{"compound": "3C-SiC", "space_group": "F-43m", "system": "Fe on Si's site, in its lowest form at each charge", "method": "DD-r2SCAN", "remark": "the spin is unsure; not checked against measurements", "charge-state transition level (+/0) referenced to the VBM [eV]": 0.64, "∂(ε(+1/0) − E_VBM)/∂P [meV/GPa]": 19, "pressure derivative of the (+1/0) level depth below the conduction-band minimum [meV/GPa]": -21}
{"compound": "reaction Ru(C6H6)(chd)* → Ru(chd)* + C6H6* on Ru(0001) precovered with 7.5 H per nm²", "system": "1.59 nm² cell, chd: 1,3-cyclohexadiene", "method": "rev-vdW-DF2", "remark": "this method missed its lab check on clean surfaces' barriers; the path may rise further; only an estimate, as no saddle converged", "barrier height from the adsorbed reactant to the transition state [eV]": 0.98}
{"compound": "NiCp2 adsorbed on α-cristobalite SiO2(101) with 2.4 OSiMe3 and 2.4 OH per nm²", "system": "molecularly adsorbed at 0.61 per nm²", "method": "RPBE-D3//r2SCAN+rVV10", "remark": "not checked against measurements; one of several forms of this termination; at best metastable, as a reacted form is lower in r2SCAN+rVV10", "energy of adsorption, negative when adsorption is favorable [eV]": -0.47}
{"compound": "gaseous Ir(PMe3)", "system": "name: (trimethylphosphine)iridium", "method": "r2SCAN-D4//ωB97X-D3(BJ)", "remark": "not checked against measurements; a ground state's spin is unsure; more diffuse functions might bind the anion more; the ion is at best metastable", "AEA [eV]": 0.19, "E(neutral) − E(anion) at the anion's equilibrium geometry [eV]": 0.23}